First-principles data

clean β-Si3N4(0001) slab, band of the symmetric N-C stretch of CH3 bonded to N (mixed with the rock of CH3 bonded to N; Si-N stretch of N bonded to two C and Si; one mode per cell) at the reacting site after the step SiMe3(NMe2) → SiMe3* + NMe2*, slab model with a cell area of 1.5 nm²; rev-vdW-DF2 (remark: not checked against measurements; the product may have lower forms); IR intensity per cell with the field normal to the surface 33 km/mol
clean Ir(111), band of the C-H stretch of CH3 bonded to N (the lower in wavenumber of 2 such; 2 modes per cell) at the reacting site after the step SiMe3* → SiMe2* + Me* (earlier: SiMe3(NMe2) dissociates at its bond to NMe2), slab model with a cell area of 1.0 nm²; rev-vdW-DF2 (remark: not checked against measurements; the product may have lower forms); IR intensity per cell with the field normal to the surface 1.1 km/mol
Si(110) with adsorbed H covering the rest of the surface, band of the bend of SiH bonded to three Si (2 modes per cell) beside the reacting site before the step Si2H6(g) → SiH3* + SiH3* (at two bonded surface atoms (bare Si and bare Ge)), slab model with a cell area of 1.3 nm²; DFT (PBEsol) (remark: not checked against measurements; rough, from few k-points); in-plane IR intensity per cell (x + y) 570 km/mol
low-cristobalite SiO2(101) (single-silanol coverage: 4.9 nm⁻²), band of the torsion of OH bonded to Si (mixed with the bend of OH bonded to Hf; one mode per cell) at the reacting site after the step O-HfI3* + H2O → O-HfI2(OH)* + HI (earlier: HfI4 binds at O-H and loses I as HI), slab model with a cell area of 1.6 nm²; r2SCAN+rVV10 (remark: not checked against measurements; the product may have lower forms; less sure, as it couples to atoms that were held); IR intensity per cell with the field normal to the surface 2.3 km/mol